DFT results

Crystal & System & Method & Remark & Intrinsic activation energy (adsorbed state to transition state) [eV] & ΔE‡ relative to separated reactants [eV] & Transition-state energy relative to the adsorbed products [eV] \\
\hline
α-cristobalite SiO2(101) surface with 4.9 single silanol groups/nm² & reaction O-Si(SiCl3)Cl(OH)* + H2O → O-Si(SiCl3)(OH)2* + HCl (co-reactant's ligand exchange; following O-H* + Si2Cl6 → O-Si(SiCl3)Cl2* + HCl and then O-Si(SiCl3)Cl2* + H2O → O-Si(SiCl3)Cl(OH)* + HCl; the grafted Si is bonded to one O of the surface; SiCl3 = trichlorosilyl), 1.63 nm² surface cell & RPBE//r2SCAN+rVV10 & r2SCAN+rVV10 missed its lab check on barriers; a higher saddle may lie on the way; a lower path may exist & 1.28 & 0.85 & 1.16 \\